Calculations on BeCrO4 (space group P3121) with TASK yield a calculated excess of the least direct gap over the band gap in TASK of 0.05 eV.